Si(100)-2×1 with the dangling bond of every dimer atom saturated by one Cl, etch step (*Si)2(*SiCl)CCl + Cl2(g) → (*Si)2CCl2 + *SiCl2 (Cl2 breaking the C-Si dimer bond; C in place of the reacting Si atom), cell area 1.18 nm²
functional: RPBE//r²SCAN+rVV10
remark: not checked against measurements
ΔE_ads prior to reaction (< 0 when bound): 0.12 eV
E_rxn (product minus isolated reactants): 0.20 eV

amorphous SiO₂ presenting 1.4 free OH per nm², ligand transfer O* + GeF4 → O-GeF3* + F*, which hands F to a top Si atom (originally bonded to 4 O), 1.45 nm² supercell
functional: HSE06-D3(BJ)//r²SCAN+rVV10
remark: not checked against measurements; one patch of a glass that a learned potential made; the site is in a strained three-membered ring; the surface is metastable, as it has a lower form
ΔE_ads before reaction (negative if bound): -0.50 eV
energy change from the separated reactants to the product: -2.08 eV

α-Al₂O₃(0001) hydroxylated to 15.3 bridging OH/nm², reaction O-H* + GeBr4 → O-GeBr3* + HBr (first ligand exchange), cell area 1.37 nm²
functional: RPBE//r²SCAN+rVV10
remark: not checked against measurements
ΔE_ads of the pre-reaction complex (negative when bound): 0.22 eV
final-state energy with the by-product desorbed, referenced to the isolated reactants: 1.25 eV
net energy change from isolated reactants to isolated products at the most favorable site examined: 1.20 eV

Ge(111), with one H on each top Ge atom, etch step (*Ge)2GeCl2 + HCl(g) → (*Ge)GeCl3 + *GeH (HCl breaking the Ge-Ge back bond; once the site has reacted with 1 HCl), 1.25 nm² cell
functional: RPBE//r²SCAN+rVV10
remark: not checked against measurements
ΔE_ads prior to reaction (< 0 when bound): -0.01 eV
E_rxn (product minus isolated reactants): 0.33 eV

β-Si₃N₄(0001) slab capped with 6.0 NH₂/nm² and 6.0 NH/nm², etch step (*N)2Si(OH)2 + HF(g) → (*N)SiF(OH)2 + *NH (HF breaking the Si-N back bond; once the site has reacted with 1 H2O; the site also has a dative bond to *NH2), cell area 1.50 nm²
functional: HSE06-D3(BJ)//r²SCAN+rVV10
remark: not checked against measurements
ΔE_ads prior to reaction (< 0 when bound): -0.80 eV

surface-fluorinated bixbyite In₂O₃(111) (F coverage: 3.4 atoms/nm²), ligand transfer F* + SiHCl(CH3)2 → H* + SiFCl(CH3)2, which hands H to a top In atom (originally bonded to 3 O and 3 F), 1.78 nm² supercell
functional: RPBE//r²SCAN+rVV10
remark: not checked against measurements; the reagent may bind far more strongly at the surface's O
ΔE_ads before reaction (negative if bound): 0.38 eV